Computed values

r²SCAN run on cobalt distannide(112) surface (I4/mcm) finished: γ_surf = 0.71 J m-2
r²SCAN run on calcium titanium trioxide(0001) surface (R-3) finished: γ_surf = 1.02 J m-2
r²SCAN run on NiZnAl2 (Fm-3m), (311) surface, no spin finished: γ_surf = 0.54 J m-2
r²SCAN run on ThCr2Si2-type SrRh2As2(116) surface finished: γ_surf = 0.75 J m-2
PBEsol run on Ca2Rh6B(111) surface (Fm-3m) finished: γ_surf = 1.69 J m-2
r²SCAN run on ordered Ba2.5Sr0.5MgSi2O8(310) surface (C2/m) finished: γ_surf = 0.84 J m-2
r2SCAN+rVV10 run on BeF2 (Cm), (001) surface (remark: may be polar) finished: γ_surf = 1.23 J m-2
r²SCAN run on YNi3Cu2(20-21) surface (P6/mmm), non-spin-polarized finished: γ_surf = 1.90 J m-2
r²SCAN run on TbCu4Ag(331) surface (F-43m) finished: γ_surf = 1.62 J m-2
r²SCAN run on Tl4MoO5(210) surface (P213) finished: γ_surf = 0.13 J m-2
r²SCAN run on Ba2IrTaO6(211) surface (Fm-3m) finished: γ_surf = 1.58 J m-2
r2SCAN+rVV10 run on Nb5Pb2Te2(001) surface (I4/mmm) finished: γ_surf = 0.29 J m-2